| compound | system | functional | remark | result |
|---|---|---|---|---|
| vapor-phase elimination of atomic F from CF<sub>2</sub>Cl<sub>2</sub> to give CFCl<sub>2</sub> | - | CCSD(T)//ωB97X-D3(BJ) | not checked against measurements | bond dissociation energy at 0 K 4.90 eV |
| gaseous Ti(NHMe)4 | name: tetrakis(methylamido)titanium | ωB97X-D3(BJ) | - | Hirshfeld charge on the Ti atom 0.53 e; least positive Hirshfeld charge on one methylamido ligand -0.14 e; most positive Hirshfeld charge on one methylamido ligand -0.12 e |
| H-covered Si(001)-(2×1) whose reaction site has one Ge atom directly underneath | reaction Si2H6(g) + H* → SiH3* + SiH4(g) (exchange with a surface group; the molecule's Si atom gives one of its own H atoms to the leaving group, and takes the surface's) at a surface Si atom, 2.36 nm² cell | HSE06-D3(BJ)//r²SCAN+rVV10 | not checked against measurements | activation barrier (from the adsorbed state) 1.87 eV; transition-state energy (relative to the separated reactants) 1.34 eV; reverse barrier (from the adsorbed products) 1.93 eV; overall barrier (largest rise from any state to a later one, desorption included) 1.87 eV |
| formation of surface-bound cyclopentadiene (C5H6) and H from adsorbed cyclo[CH<sub>2</sub>CH<sub>2</sub>CHCHCH] on the Al termination of Al<sub>3</sub>Ta(110) | - | RPBE//rev-vdW-DF2 | - | activation barrier from the adsorbed reactant 1.42 eV |